First-principles data

At the PBE+D3 level, Al2Li3 [R-3m] (+3.6% isotropic strain within the (11-20) plane) shows a calculated electronic band gap of 0.0 eV. According to PBEsol+D3(BJ), ordered AlAs0.5Sb0.5 [R3m] (+1% isotropic strain within the (11-20) plane) has an E_strained − E_unstrained of 2.122 meV/atom and a half-trace of the in-plane stress tensor (compression negative) of 1.304 GPa. According to PBE, NiSe2Zn [R-3m] (-1.6% isotropic strain within the (0001) plane) has an out-of-plane strain ε⊥ for the (0001) orientation of 1.639 %. At the WC level, 2H-AlAuO2 [P63/mmc] shows a calculated smallest valence-to-conduction band gap at the same k-point of 1.797 eV. According to PBEsol, CdGa2Se4 [Aem2] has an E_form of -0.6 eV atom⁻¹. At the PBEsol level, MgB2TiO6 [R-3] shows an E_form of -2.8 eV atom⁻¹. At the SevenNet-0 (machine-learned potential) level, Mg4Ta2Se9 [P-3c1] (remark: without LO-TO splitting) shows a top zone-centre optical mode of 234 1/cm. At the PBE level, LuSbPNF2 [Pm] (+0.8% biaxial strain in the (010) plane) shows a maximum distance from Lu to its first-shell neighbors of 2.242 Å and an out-of-plane strain ε⊥ for the (010) orientation of -0.345 %. According to PBE, HfO8SiTiZr [I-4m2] (+1.6% isotropic strain within the (001) plane) has a lattice parameter a of 6.852 Å, a c of 6.152 Å, a mass density of 5.447 g/cm^3, an average nearest-neighbor distance of 1.805 Å, a shortest center-to-vertex distance in the Ti coordination polyhedron of 1.807 Å and a maximum distance from Ti to its first-shell neighbors of 1.807 Å. At the MACE-MPA-0+D3(BJ) (machine-learned potential) level, BiSb3SeTe5 [Cm] shows a wavenumber of the lowest-lying optical phonon at the Brillouin zone centre (negative if imaginary) of 26.64 1/cm. According to MACE-MPA-0+D3(BJ) (machine-learned potential), L12 Pd3Sn [Pm-3m] (+1% strain along the [111] axis, no transverse cell relaxation) has a wavenumber of the lowest-lying optical phonon at the Brillouin zone centre (negative if imaginary) of 111.8 1/cm. According to PET-OMat-S (machine-learned potential), GaIn2P3 [I-4m2] has a volume per atom of 24 Å3/atom.